According to PET-MAD-S 1.6 (machine-learned potential), SnZnSe2 (R-3m) has a C44 of 25.37 GPa.

As measured, unstrained VC (Fm-3m) has a Poisson's ratio of 0.22 (298 K). According to PBEsol, VC (No. 225) (using the TaC cell parameters) has a C44 of 144.2 GPa, a largest local spin magnetic moment μ_spin of 0.001 μ_B, a ν (Hill average) of 0.124, a longitudinal wave speed cL in a polycrystal of 7.287 km s⁻¹, an aggregate shear-wave velocity VS of 4.772 km s⁻¹ and a Debye temperature from elastic constants of 701.3 K.